Simulation summary

Crystal & Space group & Case & Functional & Result & experimental value \\
\hline
PtPd4Ag4 & I4/mmm & - & r2SCAN & V/N 15.9 Å^3/atom & - \\
ordered Hf0.5Zr0.5Si2 & P-1 & - & PET-OMAD-S (machine-learned potential) & compression modulus 130 GPa & - \\
Ga2AlPAs2 & Imm2 & (010) surface, 4.0 Å film & HSE06@PBE & electron affinity χ 3.35 eV & - \\
ScS(10-10) slab & P63/mmc & t_film = 12.3 Å & PET-OMat-S (machine-learned potential) & specific surface energy 0.79 J m⁻² & - \\
In2Ga4N5As & P3 & point defect v_Ga^× (4-fold site), simulation box of 36 atoms & r2SCAN & net spin magnetic moment per cell 3 Bohr magnetons; highest spin moment of any atom 0.607 Bohr magnetons & - \\
TiSi2NbC4 & P3m1 & point defect v_C^× (next to 3 Si and 1 Ti), simulation box of 32 atoms & r2SCAN & density of electronic states g(E) within roughly 0.4 eV on either side of the Fermi level 0.321 states/eV per atom & - \\
Rh5Ge2Si(100) slab & Pbam & t_film = 13.4 Å & HISS & workfunction 4.63 eV & - \\
TaMo7N8 & Cm & point defect v_Mo^× (site 1 of 5), simulation box of 32 atoms & r2SCAN & density of electronic states g(E) within roughly 0.4 eV on either side of the Fermi level 0.418 states/eV per atom & - \\
Zr2TiN(100) slab & Immm & t_film = 9.9 Å & LDA & workfunction 3.14 eV & - \\
Ba3SrCa2Pd3Ag3 & C2 & - & PET-OMat-S (machine-learned potential) & compression modulus 29 GPa & - \\
ordered GaP0.75As0.25 & Pm & point defect Si_P (site 5 of 6), 1 out of 12 & mBEEF & computed largest spacing between adjacent energy levels near the Fermi level 1.577 eV; computed occupied-unoccupied gap 0.000 eV & GaP0.75As0.25 (alloy, F-43m): band gap 2.12 eV (300 K, indirect, single-crystal epitaxial film, optical measurement) \\
Ir2RhAl3 & P4/mmm & neutral Al-on-Ir antisite, 24-atom cell & rev-vdW-DF2 & density of electronic states g(E) within roughly 0.4 eV on either side of the Fermi level 0.353 states/eV per atom & - \\